DFT results

1. bilayer of GaSe-type GaInS2 (S-Ga-In-S from the bottom) on GaSe-type GaInS2 (S-In-Ga-S from the bottom) midway between AbbA BaaB and AbbA CbbC stacking, stacking sequence read from the bottom up, capital letters denote anions: HSE06-D3(BJ) on r2SCAN+rVV10 geometries (remark: not checked against measurements; sensitive to the layer spacing, which this method didn't relax) energy relative to AbbA BaaB stacking 20.49 meV per unit cell